Simulation summary

Crystal; Case; Method; Remark; Hydrogen binding energy with respect to interstitial H 5.2 Å into amorphous Al2O3 (positive = bound), Fermi level at the valence-band maximum of amorphous InGaZnO4 [eV]; Hydrogen binding energy with respect to interstitial H 5.2 Å into amorphous Al2O3 (positive = bound), Fermi level at the conduction-band minimum of amorphous InGaZnO4 [eV]
an O vacancy with added H near the interface of amorphous Al2O3 on amorphous InGaZnO4; 2.0 Å into the amorphous Al2O3 from interface 1; DFT-HSE06; "one site in one model; the defect moves or rebonds away from this site; a lower structure may be missing; the passivant doesn't stay bonded at the defect; includes a wider rearrangement of the stack; its depth differs with its charge; not checked against measurements"; 0.39; 0.39